First-principles data

* Si3GeSn2 (No. 119), +3% biaxial strain in the (001) plane, other dimensions held: r²SCANh computed bandgap 0.56 eV
* NbAg5 (P4/mmm): MACE-MPA-0 (machine-learned potential) softest optical mode frequency at q = 0 (negative if unstable) 46.56 cm-1
* Hf2SrBa2O7 (No. 139): DFT (PBEsol) mean clamped-ion dielectric constant 4.474, zero-frequency electronic refractive index (directional average) 2.115, optical anisotropy Δn (ne − no) 0.015, softest optical mode frequency at q = 0 (negative if unstable) 31.15 cm-1
* Mg6ZnO7 (I4/mmm), +0.8% biaxial strain in the (110) plane: DFT (PBEsol) computed bandgap 2.72 eV
* Lu2CN2O2 (No. 194): DFT (PBEsol) G_Hill 30.45 GPa, Young's modulus (Voigt–Reuss–Hill average) 85.13 GPa, elastic modulus C11 199.9 GPa, elastic modulus C12 100.8 GPa, elastic modulus C13 96.74 GPa
* Ti2PtS4Se2 (P3m1): DFT (LDA) volume 18.5 A^3/atom
* AlSc2YN4 (No. 166), -1.6% biaxial strain in the (10-10) plane: hybrid DFT (HSE06) (remark: without LO-TO splitting) top zone-centre optical mode 720 cm-1
* NaSrP (F-43m): optB88-vdW computed bandgap 1.64 eV
* SnTi2N (No. 166), on the lattice of Ti2GeN: DFT (PBEsol) (remark: without LO-TO splitting) top zone-centre optical mode 677 cm-1
* In2Ga2P3Bi (No. 160): DFT (PBEsol) (remark: metallic, and in good metals electrons carry most of the heat; the lattice part leaves out scattering by electrons, so may be too high) softest optical mode frequency at q = 0 (negative if unstable) 31.17 cm-1, lattice thermal conductivity (κxx + κyy + κzz)/3 at 300 K 8.515 W/(m K), lattice thermal conductivity perpendicular to the c axis at 300 K 10.82 W/(m K), lattice thermal conductivity (κxx + κyy + κzz)/3 at 300 K with one isotope per element 8.574 W/(m K)
* AlGaZnSeS2Te (No. 1): DFT (r2SCAN) softest optical mode frequency at q = 0 (negative if unstable) 76.63 cm-1, mean clamped-ion dielectric constant 6.145, zero-frequency electronic refractive index (directional average) 2.479
* In2LaNaI6 (No. 146): DFT (r2SCAN) static dielectric constant κ 12.7